Simulation summary

gaseous NbF4(OiPr) (name: tetrafluoro(isopropoxo)niobium) was studied in ωB97M-V without VV10//ωB97X-D3(BJ) (remark: not checked against measurements), where its mean static electronic polarizability equals 12.3 Å³. Within HSE06, B on Mg's site next to Li on Mg's site in MgO (space group Fm-3m) (charge +1, spin 1/2, about Cs symmetry, nucleus: O with 5 Mg at 2.01 to 2.06 Å, 3.07 Å from the atom with the most spin, mean of 2 alike) (remark: HSE06, which gave the structure, may spread the hole too far) is found to have a principal ¹⁷O hyperfine value (smallest in size) of 2.59 MHz, a principal ¹⁷O hyperfine value (middle in size) of 2.61 MHz, a principal ¹⁷O hyperfine value (largest in size) of -15.6 MHz and a core-polarization part of the isotropic ¹⁷O hyperfine coupling of 4.95 MHz. Within r2SCAN ΔSCF on r2SCAN+rVV10 geometries, a C atom (in C4H10OSi; bonded to 3 H and O) of the adsorbed product of the step O-H* + O-Si(nPr)(OMe)2* → (O)2Si(nPr)(OMe)* + MeOH (earlier: Si(nPr)(OMe)3 binds at O-H and loses OMe as MeOH) on SiO<sub>2</sub> (amorphous, 4.1 surface OH per nm²) (areal coverage of 0.69 per square nanometer) (remark: not checked against measurements; one small patch, and a learned potential made the glass; the surface is metastable, as it has a lower form; the product may have lower forms) is found to have a core-level C 1s binding-energy shift (relative to C bonded to 3 H and O in gaseous Si(nPr)(OMe)3, a mean over 3 such atoms) of 0.32 eV, an initial-state part of the C 1s shift (relative to C bonded to 3 H and O in gaseous Si(nPr)(OMe)3, a mean over 3 such atoms) of 0.93 eV and a final-state (screening) part of the C 1s shift (relative to C bonded to 3 H and O in gaseous Si(nPr)(OMe)3, a mean over 3 such atoms) of -0.61 eV. Within r2SCAN+rVV10 with HSE06 band edges, sulfur-site tellurium (Te<sub>S</sub>) in Ge4 S3 Se1 (space group P-1) (ordered alloy, Wyckoff position 2i, coordinated by 3 Ge at a mean distance of 2.43 Å, growth conditions minimizing its formation energy, μ_Te = -0.13 eV and μ_S = -0.6 eV referenced to the elemental phases) (remark: not converged with the cell's size; not checked against measurements) is found to have a formation energy with Fermi level at valence band top (charge 0) of 0.30 eV and a formation energy with Fermi level in mid gap of 0.30 eV. Within r2SCAN, an O atom (bonded to 3 In and 1 Zn; to 3 In without the defect; 3.05 Å from the defect) at an O vacancy (charge 0; the missing O was bonded to 4 In; nearest metals In at 1.9 Å, In at 2.3 Å, In at 2.5 Å, In at 2.7 Å and Zn at 3.1 Å) in amorphous In-Zn oxide (In:Zn = 5:1) (remark: not checked against measurements; a learned potential made the glass; it may ionize in a larger cell; with the core hole its sign may differ) is found to have an initial-state O 1s binding-energy shift (relative to its element's mean in the defect-free film) of -0.01 eV and an initial-state O 1s binding-energy shift (relative to the same atom without the defect) of 0.21 eV. An In atom (bonded to 6 O at 2.12 to 2.43 Å) in a-In–Ga–Zn–O with cation ratio In:Ga:Zn = 10:1:1 (undefected host, quenched structure no. 5) was studied in r2SCAN (remark: such values missed their lab check, which had only other elements; a learned potential made the glass; the sign means little, as η is near 1), where its quadrupole coupling C_Q of ¹¹⁵In equals -199 MHz and its field-gradient asymmetry η equals 0.91. Within RPBE, Cl-for-N substitution at the (11-21) twin interface in WC-type TaN (0.66 nm² per solute atom) (remark: not checked against measurements) is found to have a Rice-Wang change in the work of separation per solute atom (negative if embrittling) (solute at its most stable site on either fracture surface) of -4.89 eV. Within rev-vdW-DF2, CH<sub>3</sub>C(O)O on Rh(100) is found to have a net Bader charge on the adsorbate of -0.50 e, a work function change on adsorption (one adsorbate per 1.16 nm²) of -0.53 eV and a highest harmonic wavenumber of the adsorbate of 3071 cm-1. Within LAK on r2SCAN geometries, diamond (Fd-3m) with 0.781% of the C atoms replaced by As (1.4×10²¹ cm⁻³) (periodically repeated neutral dopants, lattice constants fixed at the undoped r2SCAN values, no SOC) (remark: not checked against measurements) is found to have a number of free electrons per dopant of 1. Carbon-site fluorine complexed with silicon-site scandium (F<sub>C</sub>–Sc<sub>Si</sub>) in 4H-carborundum (ground-state configuration in each charge state) was studied in HSE06 (remark: not checked against measurements), where its relaxation volume (charge +2, Fermi level at the valence band top) equals 10.9 Å³, its relaxation volume (charge +2, Fermi level at the conduction band bottom) equals 11.6 Å³, its slope of the formation energy with tensile biaxial strain in the (001) plane (charge +2, Fermi level at the valence band top) equals -390 meV/%, its slope of the formation energy with tensile strain under uniaxial stress along [100] (charge +2, Fermi level at the valence band top, minimum over orientations) equals -162 meV/% and its slope of the formation energy with tensile strain under uniaxial stress along [100] (charge +2, Fermi level at the valence band top, maximum over orientations) equals -149 meV/%. Titanium-site vanadium in rutile (titanium(IV) oxide) (net magnetization 1 μB (q = 0), 2 μB (q = -1)) was studied in DD-r2SCAN (remark: depends on the cell's size; the host also self-traps holes; such values missed their lab check), where its vertical emission energy if radiative (hole capture at charge -1) equals 1.19 eV and its vertical photoionization energy (hole release from charge 0) equals 3.31 eV. The removal of one surface atom as InF3(g) on bare InP(110) following fluorine adsorption, 2.7 × 10¹⁴ cm⁻² F added (lateral cell area of 1.47 nm²) was studied in RPBE//r2SCAN+rVV10 (remark: not checked against measurements; a rebuilt layer, which a real surface needn't reach; an upper bound), where its removal energy (at the easiest site found, with any ligands taken from the surface) equals 4.31 eV. Within rev-vdW-DF2, Cu_Mo defect in a free-standing 2H-MoTe<sub>2</sub> monolayer (remark: such values missed their lab check) is found to have a transition level above valence band (0/-1) of 0.55 eV, a transition level below conduction band (0/-1) of 0.56 eV and a transition level below conduction band (-1/-2) of -0.32 eV. Within r2SCAN+rVV10, the etch step (*N)2(*NH)SiCl + HCl(g) + H2O(g) → (*N)2SiCl2···*NH2 + H2O(g) (HCl adding across the Si-N back bond (to *NH), with H2O as the proton's relay) on β-Si<sub>3</sub>N<sub>4</sub>(0001) with 6.0 × 10¹⁴ Cl/cm² and 6.0 × 10¹⁴ NH/cm² (periodic slab with a lateral area of 1.50 nm²) (remark: not checked against measurements; the by-product is still bonded) is found to have a reaction energy (from the separated reactants to the adsorbed products, before desorption) of 1.38 eV and a desorption energy of the gaseous product of 0.38 eV. Within r2SCAN+rVV10, a 2-atom Re cluster on the bare GaAs(110) surface (without surface reaction) (remark: this method missed its lab check; may include a change of the surface itself; an atom lies within the surface; rests on an intact structure that is metastable against reacting with the surface; the flat form isn't level) is found to have an energy of the heaped or upright form less the flat-lying form of 0.56 eV. Within r2SCAN+rVV10, Al/H co-substituted polar orthorhombic Hf<sub>0.5</sub>Zr<sub>0.5</sub>O<sub>2</sub>, Al at 3.12% of the cation sublattice and H at 1.56% of the anion sublattice (zero external stress, one special quasi-random Zr<sub>16</sub>Hf<sub>15</sub>AlO<sub>63</sub>H cell, domain-wall-free switching with interchange of the spacer and polar layers) (remark: this method missed its lab check; another path to the same state is lower; real films switch at far lower fields) is found to have an intrinsic coercive field from the path's steepest slope (forward) of 17.6 MV/cm and an intrinsic coercive field from the path's steepest slope (backward) of 15.0 MV/cm.